Simulation summary

crystal  symmetry  case  theory  remark  E_surf [J/m^2]
RbCl3  P-1  (100) surface, 11.0 Å film  PBEsol  -  0.06
Ru2ZrSc  No. 225  (110) surface, thickness t = 9.0 Å  PBEsol  -  2.38
baryte-type cesium permanganate  -  (001) surface, thickness t = 4.0 Å  SG4  doubtful: it includes the strain energy of another functional's geometry  0.06
IrPt2  P-3m1  (10-10) surface, 12.0 Å film  r²SCAN+SOC  -  2.06
Al2GaN3  No. 9  (010) surface, thickness t = 4.7 Å  r2SCAN  -  2.38
Nb2O2F3  No. 15  (001) surface, thickness t = 10.7 Å  PBEsol  -  0.95
Sc3Se2S  No. 71  (001) surface, thickness t = 17.1 Å  HSE06  doubtful: it includes the strain energy of another functional's geometry  0.67
TaCaGe  No. 129  (101) surface, thickness t = 3.6 Å  PET-OMat-S (machine-learned potential)  -  1.45
NiAl3 (nickel trialuminide)  No. 62  (001) surface, thickness t = 12.0 Å  PBEsol  -  1.50
TlKI2  No. 166  (11-20) surface, thickness t = 7.4 Å  PBEsol  -  0.19
TiZr2HfN4  No. 187  (11-20) surface, thickness t = 4.6 Å  MACE-MPA-0 (machine-learned potential)  -  2.28
Zr3YC2S2  No. 156  (11-20) surface, thickness t = 5.2 Å  PBEsol  -  2.21